Computed values

Calculations on AgAu2Mg4 (R-3m, rhombohedral) with DFT (r2SCAN) yield a permittivity at 633 nm (ε1) of -15 and a permittivity at 633 nm (ε2) of 10.